Calculated properties

When YNiZn4 [R3m] is calculated with PBEsol, the formation energy from the elements is -0.27 eV/atom.

When Al₈Cu₂RhTi [P422] is calculated with PET-OMat-S (machine-learned potential), the formation energy from the elements is -0.22 eV/atom.

When GaAlZn₃CdAg₂S₈ [P1] is calculated with LDA (remark: doubtful: it includes the strain energy of another functional's geometry), the formation energy from the elements is -0.75 eV/atom.

When Ag₂BeSiTe₄ [I4̄2m] is calculated with HSE06, the formation energy from the elements is -0.20 eV/atom.

We ran r²SCAN+D3(BJ) on Al₂Be₂Si₂P₃N₃ [P1] (remark: doubtful: it includes the strain energy of another functional's geometry) and found that its formation energy from the elements is -0.72 eV/atom.

When Cd₂Cu₂Ba₂S₅ [C2/m] is calculated with HSE06, the formation energy from the elements is -1.22 eV/atom.

We ran LDA on Mg₂Ca₆N [Fm3̄m] and found that its formation energy from the elements is -0.39 eV/atom.

We ran HSE06 on Mn2FePt9 [P-3m1] and found that its formation energy from the elements is -0.57 eV/atom.

We ran RPA@PBEsol on manganese aluminum germanide [I4mm] (remark: doubtful: it includes the strain energy of another functional's geometry) and found that its formation energy from the elements is -0.20 eV/atom.

We ran r²SCAN+SOC on Pt₂Rh₂V₃Ti [Fmmm] (remark: doubtful: it includes the strain energy of another functional's geometry) and found that its formation energy from the elements is -0.60 eV/atom.

We ran r2SCAN on Cd3Hg2STe4 [R3m] and found that its formation energy from the elements is -0.42 eV/atom.

We ran vdW-DF-cx on NiCo₄Sc₅ [P4/mmm] (remark: doubtful: it includes the strain energy of another functional's geometry) and found that its formation energy from the elements is -0.42 eV/atom.